First-principles data

Within LDA, In2NP (P3m1) (at a pressure of 1.5 GPa) (remark: doubtful: the result may have an error that comes from the set-up or the analysis) is found to have an average first-shell bond length around the In site of 2.273 Å.
AlInO3 (R-3) (fixed GaAlO3 cell) was studied in PBE (remark: doubtful: the result may have an error that comes from the set-up or the analysis), where its average first-shell bond length around the In site equals 2.126 Å.
InB2N2Sb (Cm) was studied in PBEsol, where its average first-shell bond length around the In site equals 2.182 Å.
Within r²SCAN, Ge2In2STe4 (Cm) (remark: doubtful: the result may have an error that comes from the set-up or the analysis) is found to have an average first-shell bond length around the In site of 2.949 Å.
Within PBE, Al4In4NP7 (Cm) (fixed Ga4Al4NP7 cell) (remark: doubtful: the result may have an error that comes from the set-up or the analysis) is found to have an average first-shell bond length around the In site of 2.396 Å.
Within PBEsol, In5BN3P3 (Cm) is found to have an average first-shell bond length around the In site of 2.342 Å.
Within PBE+D3(BJ), In2SbBr (Cm) is found to have an average first-shell bond length around the In site of 2.941 Å.
Within PBEsol, InGaO3 (Cm) is found to have an average first-shell bond length around the In site of 2.124 Å.
Within rev-vdW-DF2, InBN2 (Cm) is found to have an average first-shell bond length around the In site of 2.193 Å.
Within PBE+D3(BJ), ordered In2S1.5Te1.5 (C2/m) (remark: doubtful: the result may have an error that comes from the set-up or the analysis) is found to have an average first-shell bond length around the In site of 2.767 Å.
Within PBEsol, In6N5P (Cm) is found to have an average first-shell bond length around the In site of 2.209 Å.
In3B5As8 (Pm) was studied in PBEsol, where its average first-shell bond length around the In site equals 2.586 Å.